Computed values

BaLaCuSe₃ (No. 62); AMSET (on r2SCAN's bands); mobility of electrons in the photodiode 19.7 cm²/(V s); mobility of holes in the photodiode 7.2 cm²/(V s)
Sr₂Ga₂S₅ (No. 61); AMSET (on r2SCAN's bands); mobility of electrons in the photodiode 7.6 cm²/(V s); mobility of holes in the photodiode 7.5 cm²/(V s)
InAlSeS2 (Cc), wavelength: 193, thickness: 2000, diameter: 80, bias: 5, gap: HSE06, bands: semilocal; AMSET (on r2SCAN's bands); mobility of electrons in the photodiode 59.0 cm²/(V s); mobility of holes in the photodiode 2.6 cm²/(V s)
Dy₉Al₅S₂₁ (No. 146); AMSET (on r2SCAN's bands); mobility of electrons in the photodiode 8.0 cm²/(V s); mobility of holes in the photodiode 14.1 cm²/(V s)
MgZnO₂ (No. 26); AMSET (on r2SCAN's bands); mobility of electrons in the photodiode 157.7 cm²/(V s); mobility of holes in the photodiode 4.9 cm²/(V s)
Sb₂AsS₂ (No. 12); AMSET (on r2SCAN's bands); mobility of electrons in the photodiode 138.3 cm²/(V s); mobility of holes in the photodiode 67.8 cm²/(V s)
AuAsS (No. 29), wavelength: 630, thickness: 600, diameter: 10, bias: 0.5, gap: HSE06, bands: semilocal, shift: 0.85; AMSET (on r2SCAN's bands) (remark: with an input set by hand); mobility of electrons in the photodiode 292.5 cm²/(V s); mobility of holes in the photodiode 106.6 cm²/(V s)
GaGeO3 (P-31m); AMSET (on r2SCAN's bands); mobility of electrons in the photodiode 185.5 cm²/(V s); mobility of holes in the photodiode 32.8 cm²/(V s)
In6S7 (P21/m); AMSET (on r2SCAN's bands); mobility of electrons in the photodiode 31.1 cm²/(V s); mobility of holes in the photodiode 26.1 cm²/(V s)
Cd₃TeSe₂ (No. 43); AMSET (on r2SCAN's bands); mobility of electrons in the photodiode 586.4 cm²/(V s); mobility of holes in the photodiode 30.4 cm²/(V s)
wurtzite ZnTe (P63mc); AMSET (on r2SCAN's bands); mobility of electrons in the photodiode 730.0 cm²/(V s); mobility of holes in the photodiode 68.7 cm²/(V s)
AlCl₃ (No. 12); AMSET (on r2SCAN's bands); mobility of electrons in the photodiode 13.9 cm²/(V s); mobility of holes in the photodiode 6.1 cm²/(V s)
K₂PdBi₂ (No. 63); AMSET (on HSE06's bands); mobility of electrons in the photodiode 132.0 cm²/(V s); mobility of holes in the photodiode 86.1 cm²/(V s)
Hg3WO6 (P-1); AMSET (on r2SCAN's bands); mobility of electrons in the photodiode 14.9 cm²/(V s); mobility of holes in the photodiode 1.3 cm²/(V s)
chalcopyrite AgAlSe₂; AMSET (on r2SCAN's bands); mobility of electrons in the photodiode 312.4 cm²/(V s); mobility of holes in the photodiode 15.3 cm²/(V s)
CsPaO₃ (No. 221); AMSET (on r2SCAN's bands); mobility of electrons in the photodiode 2.0 cm²/(V s); mobility of holes in the photodiode 64.1 cm²/(V s)
BaAg₄Te₃ (No. 63), wavelength: 850, thickness: 1500, diameter: 30, bias: 3, gap: HSE06, bands: hse06; AMSET (on HSE06's bands); mobility of electrons in the photodiode 384.7 cm²/(V s); mobility of holes in the photodiode 86.9 cm²/(V s)
KSbP₂Se₆ (No. 4), wavelength: 355, thickness: 2000, diameter: 80, bias: 5, gap: HSE06, bands: semilocal; AMSET (on r2SCAN's bands); mobility of electrons in the photodiode 2.0 cm²/(V s); mobility of holes in the photodiode 2.3 cm²/(V s)
beta-Li₂BeSiO₄; AMSET (on r2SCAN's bands); mobility of electrons in the photodiode 137.2 cm²/(V s); mobility of holes in the photodiode 7.6 cm²/(V s)
β-SnB₄O₇; AMSET (on r2SCAN's bands); mobility of electrons in the photodiode 13.9 cm²/(V s); mobility of holes in the photodiode 3.5 cm²/(V s)
Ga₂SeS (No. 164); AMSET (on r2SCAN's bands); mobility of electrons in the photodiode 91.2 cm²/(V s); mobility of holes in the photodiode 82.1 cm²/(V s)
Mg₃ZnS₄ (No. 31), wavelength: 355, thickness: 2000, diameter: 50, bias: 3, gap: HSE06, bands: semilocal; AMSET (on r2SCAN's bands); mobility of electrons in the photodiode 154.6 cm²/(V s); mobility of holes in the photodiode 10.0 cm²/(V s)
BaGa₂I₆ (No. 146); AMSET (on r2SCAN's bands); mobility of electrons in the photodiode 2.2 cm²/(V s); mobility of holes in the photodiode 1.0 cm²/(V s)
Ba3SiO5 (I4/mcm); AMSET (on r2SCAN's bands); mobility of electrons in the photodiode 2.7 cm²/(V s); mobility of holes in the photodiode 2.7 cm²/(V s)
Pr₂ThS₅ (No. 62); AMSET (on r2SCAN's bands); mobility of electrons in the photodiode 27.6 cm²/(V s); mobility of holes in the photodiode 14.1 cm²/(V s)
Zn₃TeSe₂ (No. 9); AMSET (on r2SCAN's bands); mobility of electrons in the photodiode 549.9 cm²/(V s); mobility of holes in the photodiode 48.2 cm²/(V s)
Cd₄TeS₃ (No. 121), wavelength: 670, thickness: 2500, diameter: 30, bias: 5, gap: HSE06, bands: semilocal; AMSET (on r2SCAN's bands); mobility of electrons in the photodiode 353.7 cm²/(V s); mobility of holes in the photodiode 21.0 cm²/(V s)
KSc(SO₄)₂ (No. 12); AMSET (on r2SCAN's bands); mobility of electrons in the photodiode 1.4 cm²/(V s); mobility of holes in the photodiode 1.2 cm²/(V s)
Cd₂Sn₃O₈ (No. 12), wavelength: 300, thickness: 2000, diameter: 80, bias: 5, gap: HSE06, bands: semilocal; AMSET (on r2SCAN's bands); mobility of electrons in the photodiode 161.8 cm²/(V s); mobility of holes in the photodiode 5.4 cm²/(V s)
K₅Te₃ (No. 87), wavelength: 850, thickness: 1500, diameter: 30, bias: 3, gap: HSE06, bands: hse06, hole mobility: 1.5; AMSET (on HSE06's bands) (remark: with an input set by hand); mobility of electrons in the photodiode 17.6 cm²/(V s)
Cd₄ZnSe₅ (No. 160); AMSET (on HSE06's bands); mobility of electrons in the photodiode 393.2 cm²/(V s); mobility of holes in the photodiode 37.9 cm²/(V s)
CaGeO₃ wollastonite (No. 2), wavelength: 248, thickness: 2000, diameter: 50, bias: 3, gap: HSE06, bands: semilocal; AMSET (on r2SCAN's bands); mobility of electrons in the photodiode 51.2 cm²/(V s); mobility of holes in the photodiode 1.3 cm²/(V s)